Computed values

| Formula | Symmetry | Theory | Result |
|---|---|---|---|
| ScIr3B2 | P-62m | r²SCAN | D_calc 13.88 g/cm^3; energy above the convex hull of competing phases 56 meV/atom; cohesive energy of the solid 6.96 eV per atom; density of states at the Fermi level 0.14 per eV per atom |
| monoclinic ZnFeO4 | P2/c | r²SCAN | D_calc 5.24 g/cm^3; energy above the convex hull of competing phases 196 meV/atom; cohesive energy of the solid 3.98 eV per atom |
| cubic NaSrZrSbO6 | F-43m | r²SCAN | D_calc 5.30 g/cm^3; energy above the convex hull of competing phases 10 meV/atom; cohesive energy of the solid 5.48 eV per atom |
| tetragonal KPd4Tl6 | I-42m | r²SCAN | D_calc 10.48 g/cm^3; energy above the convex hull of competing phases 10 meV/atom; cohesive energy of the solid 2.92 eV per atom; density of states at the Fermi level 0.54 per eV per atom |
| tetragonal KBa2Bi2O7 | I4mm | r2SCAN+rVV10 | D_calc 6.99 g/cm^3; energy above the convex hull of competing phases 0 meV/atom; cohesive energy of the solid 4.51 eV per atom; density of states at the Fermi level 0.11 per eV per atom |
| tetragonal MgZnSi2P4 | I-4 | r²SCAN | D_calc 2.82 g/cm^3; energy above the convex hull of competing phases 16 meV/atom; cohesive energy of the solid 3.71 eV per atom |
| monoclinic LiHo3Ge2O8F2 | C2/c | HSE | D_calc 6.92 g/cm^3; energy above the convex hull of competing phases 2 meV/atom |
| hexagonal SrPd3Ga2 | P6/mmm | r²SCAN | D_calc 8.20 g/cm^3; energy above the convex hull of competing phases -58 meV/atom; cohesive energy of the solid 4.11 eV per atom; density of states at the Fermi level 0.19 per eV per atom |
| cubic Cd4TeS3 | P-43m | r2SCAN+rVV10 | D_calc 5.13 g/cm^3; energy above the convex hull of competing phases 33 meV/atom; cohesive energy of the solid 2.82 eV per atom |
| rhombohedral RbScO2 | R-3m | r²SCAN | D_calc 4.60 g/cm^3; energy above the convex hull of competing phases -24 meV/atom; cohesive energy of the solid 5.55 eV per atom |
| orthorhombic CaIrSn2 | Cmcm | r²SCAN | D_calc 8.77 g/cm^3; energy above the convex hull of competing phases -47 meV/atom; cohesive energy of the solid 4.53 eV per atom; density of states at the Fermi level 0.35 per eV per atom |
| cubic Gd3CuO6 | Ia-3 | r2SCAN+U | D_calc 7.33 g/cm^3; energy above the convex hull of competing phases 207 meV/atom |